First-principles data

rMS-RPBEl gives ScZn3 (space group P63/mmc) an electronic density of states near the Fermi level (within about 0.2 eV) of 0.452 states/eV per atom.